PBEsol + spin-orbit coupling + Landauer transport gives interstitial O at an asymmetric Σ75 (3 -4 0)/(2 -11 10) GB in fcc Ir, 52.2° (ML-potential energy ranking 1 of 132 (1 = lowest energy), solute loading 0.9 atoms per nm²) (remark: the same calculation in r2SCAN missed its lab check on pure metals' clean boundaries) a specific resistance added to the clean boundary's of 0.024 fΩ m², a specific resistance of 0.635 fΩ m², a mean electron reflection probability (incident from the (3 -4 0) grain) of 55.4 %, a mean electron reflection probability (incident from the (2 -11 10) grain) of 54.9 % and a Landauer conductance per area of 0.8678 ×10¹⁵ S/m².
TASK on r²SCAN+rVV10 geometries predicts that HfS2 in space group P-3m1 doped to 3.1×10²⁰ cm⁻³ with As on the S sublattice (1.04% of sites) (neutral dopants periodically arranged in the layered bulk, cell fixed to the undoped r2SCAN+rVV10 one, spin-orbit interaction omitted) (remark: not checked against measurements) has a calculated mean energy of the lowest minority-spin impurity band in the gap (above the valence band edge) of 0.15 eV, a calculated bottom of the lowest minority-spin impurity band in the gap (above the valence band edge) of 0.06 eV, a calculated top of the lowest minority-spin impurity band in the gap (above the valence band edge) of 0.30 eV, a filling of the lowest minority-spin impurity band in the gap of 100 %, a share on As of the lowest minority-spin impurity band in the gap of 30 % and a share on As's neighbors of the lowest minority-spin impurity band in the gap of 18 %.